We ran r2SCAN on Hf5Rh6Pd (Immm) and found that its reflectance (450 nm) is 43 %, its reflectance (550 nm) is 44 %, its reflectance (633 nm) is 48 % and its reflectance (650 nm) is 49 %.